{"formula": "rhombohedral B6 Ba2 O12 Pb1", "sg": "R-3", "xc": "HSE06", "calculated least direct gap [eV]": 5.55, "calculated band gap with spin-orbit coupling [eV]": 4.96}